Calculated properties

Li on Al's site next to Y on Al's site in wurtzite AlN (P63mc) (charge -1, spin 1/2, about Cs symmetry, nucleus: N with 4 Al at 1.89 to 1.91 Å, 2.95 Å from the atom with the most spin, mean of 2 alike) was studied in DFT-HSE06, where its principal ¹⁴N hyperfine value (smallest in size) equals 1.14 MHz, its principal ¹⁴N hyperfine value (middle in size) equals 1.17 MHz, its principal ¹⁴N hyperfine value (largest in size) equals 6.36 MHz and its core-polarization part of the isotropic ¹⁴N hyperfine coupling equals -1.57 MHz. Within r²SCAN ΔSCF on r²SCAN+rVV10 geometries, a C atom (bonded to 3 H and Si; one of 3 alike) of intact adsorbed SiMe3(OH) on Ru(0001)-(2×2) with 0.25 ML of O in hcp sites (coverage 0.99 per nm²) (remark: its lab check passed, but had no case like this; the hole is probably overscreened in this small cell) is found to have a core-level C 1s binding energy (from the Fermi level, calibrated to one measured line) of 284.02 eV. A Sr–H defect pair (Sr$_{Hf}$–H$_{i}$) in monoclinic hafnia (charge 0, spin 1/2, about C1 symmetry, nucleus: Hf with 7 O at 2.04 to 2.23 Å, 3.06 Å from the atom with the most spin) was studied in DFT-HSE06 (remark: this charge is never the stable one), where its net spin on the atom (in its Voronoi cell) equals -0.004 electrons and its net d spin on the atom (in its PAW sphere) equals -0.003 electrons. An O atom (bonded to 3 Ga; 2.75 Å from the defect) at an O vacancy holding two H (charge +2; as one H on metal and a hydroxyl; the missing O was bonded to 3 Ga; nearest metals Ga at 1.8 Å, Ga at 2.0 Å, Ga at 2.2 Å, Ga at 3.1 Å and Zn at 3.6 Å) in Ga-Zn-O in the amorphous phase (Ga:Zn at. ratio 5:1) was studied in DFT-r2SCAN (remark: not checked against measurements; a learned potential made the glass; without the cell's charged background, about 0.2 eV higher per unit of positive charge; with the core hole its sign may differ), where its initial-state O 1s binding-energy shift (relative to its element's mean in the defect-free film) equals 0.10 eV and its initial-state O 1s binding-energy shift (relative to the same atom without the defect) equals 0.27 eV. Randomly distributed substitutional Mn on Mo sites in molybdenum (Im$\bar{3}$m) (3.0 per 100 lattice sites, begun with parallel moments) was studied in LDA on PBEsol geometries, where its mean size of an atom's magnetic moment equals 0.05 μB and its largest size of an atom's magnetic moment equals 1.70 μB. Within DFT-r2SCAN, Li on Mo's site in Mo3Al (Pm-3n) (rich limits set by the pure elements or spontaneous vacancies, ignoring other compounds) (remark: not checked against measurements) is found to have a solution energy (Mo-rich, Li from bulk Li) of 1.88 eV and a solution energy (Al-rich, Li from bulk Li) of 1.54 eV. Within PBEsol ΔSCF on HSE06 geometries, a Si atom (bonded to 1 H at 1.44 Å and 3 O at 1.59 to 1.60 Å; bonded to the added H; 1.9 Å into the amorphous SiO2 from the interface) at an N vacancy with added 2 H (charge 0; spin moment 1 μB; 0.3 Å into the amorphous SiO2 from the interface) in a stack of GaN(1$\bar{1}$00)–SiO$_{2}$ interface structure (remark: atoms' shifts narrowly missed their lab check; one small model of the interface; atoms move off their sites; a lower structure may be missing; the frozen core made Si's shifts 12% too large in test molecules) is found to have an initial-state part of the Si 2p shift (relative to the mean line inside the amorphous SiO2 without the defect) of -0.39 eV and a final-state (screening) part of the Si 2p shift (relative to the mean line inside the amorphous SiO2 without the defect) of -0.50 eV. the reactant complex of the gas-phase ligand exchange AlH(CH3)2 + TiCl4 → AlH(CH3)Cl + Ti(CH3)Cl3 (singlet) was studied in PW6B95-D3(BJ)//ωB97X-D3(BJ) (remark: not checked against measurements), where its enthalpy at 298 K relative to the separated reactants equals -87.1 kJ/mol. Within B3LYP-D4/C-PCM, the first transition state in the aqueous cleavage of the Sc-O bond of Sc(OH)2(H2O)-OSc(OH)2(H2O) (a cluster model of Sc2O3) by HF (3 further explicit waters, etchant at 1 mol/L, a path on which the metal first binds the new group; at this point: Sc-F forms) is found to have a magnitude of the imaginary frequency of 113 cm-1 and an angle between the forming bond and the bond to the leaving group of 77 degrees. Al-site Na (NaAl) in α-aluminum oxide (R$\bar{3}$c) (charge -1, spin 1/2, about C1 symmetry, nucleus: O with 3 Al at 1.87 to 1.96 Å and 1 Na at 2.10 Å, with the most spin) was studied in r²SCAN on HSE06 geometries, where its quadrupole coupling eQVzz/h of ¹⁷O equals -8.99 MHz and its net spin on the atom (in its Voronoi cell) equals 0.570 electrons. Within r²SCAN on an unrelaxed geometry taken from a crystal, gaseous CuTi2(OiPr)9Cl (from the crystal with space group P-1, 2 formula units per primitive cell) is found to have an energy of the S = 3/2 state relative to the S = 1/2 state of 311 kJ/mol. A surface Y atom (bonded to 5 O, and to 2 F of the adsorbate; 0.8 Å below the adsorbate-free surface's top heavy atom) beside reacted MoF6 (split into F5Mo (on O and Y) and F (on Y)) on clean Y$_{2}$O$_{3}$(111) (bixbyite, space group Ia-3) (coverage 0.52 per nm²) was studied in r²SCAN ΔSCF on r²SCAN+rVV10 geometries (remark: its lab check passed, but had no case like this; its calibration, in a metal, may not carry over; other products may be lower; less sure for a transition metal in a compound), where its core-level Y 3d5/2 binding energy (from the vacuum level of the adsorbate-free surface, calibrated to one measured line) equals 161.19 eV. An O atom (neighbours In at 2.08 Å (which has 5 O), In at 2.12 Å (5 O), In at 2.12 Å (6 O); 2.32 Å from the defect) at an O vacancy (charge +2; the missing O was bonded to 3 In and 1 Ga; nearest metals In at 2.4 Å, In at 2.5 Å, In at 2.5 Å, Ga at 2.5 Å and Ga at 3.2 Å) in amorphous 1:4:1 indium-gallium-zinc oxide was studied in HSE06 on r²SCAN geometries (remark: such values missed their lab check; a learned potential made the glass; includes a lasting rearrangement of the glass), where its quadrupole coupling C_Q of ¹⁷O equals 5.10 MHz and its field-gradient asymmetry η equals 0.62. Within DFT-r2SCAN, cobalt aluminide (Pm$\bar{3}$m) (under a constant hydrostatic tension of 2 GPa, in shear on (110) along [001], other stresses relaxed, stress and strain counted from the hydrostatic state) (remark: run without spin, though a magnetic state lies lower at the highest stress) is found to have a strain enthalpy (at 21% shear strain) of 209.4 meV/atom, a strain enthalpy (at 24.5% shear strain) of 269.2 meV/atom, a strain enthalpy (at 28% shear strain) of 331.0 meV/atom, a strain enthalpy (at 31.5% shear strain) of 392.9 meV/atom and a strain enthalpy (at 35% shear strain) of 453.7 meV/atom. Within DFT-r2SCAN, an O atom (bonded to 2 In and 1 Ga; 2.93 Å from the defect) at an O vacancy holding one H (charge +1; as H on metal; the missing O was bonded to 2 In and 1 Ga; nearest metals Ga at 1.9 Å, In at 2.7 Å, Ga at 3.0 Å, Ga at 3.2 Å and In at 3.2 Å) in In-Ga-O in the amorphous phase (In:Ga at. ratio 1:2) (remark: not checked against measurements; a learned potential made the glass; without the cell's charged background, about 0.2 eV higher per unit of positive charge; with the core hole its sign may differ) is found to have an initial-state O 1s binding-energy shift (relative to its element's mean in the defect-free film) of 0.04 eV and an initial-state O 1s binding-energy shift (relative to the same atom without the defect) of 0.17 eV. Within DFT-r2SCAN, an O atom (bonded to 2 Ga and 2 Zn; 2.10 Å from the defect) at interstitial H (charge +1; as a hydroxyl; nearest metals Ga at 2.3 Å, Zn at 2.6 Å, Zn at 2.6 Å, Ga at 3.0 Å and Zn at 3.3 Å) in Ga-Zn-O in the amorphous phase (Ga:Zn at. ratio 2:1) (remark: not checked against measurements; a learned potential made the glass; without the cell's charged background, about 0.2 eV higher per unit of positive charge; with the core hole its sign may differ) is found to have an initial-state O 1s binding-energy shift (relative to its element's mean in the defect-free film) of -0.07 eV and an initial-state O 1s binding-energy shift (relative to the same atom without the defect) of 0.00 eV.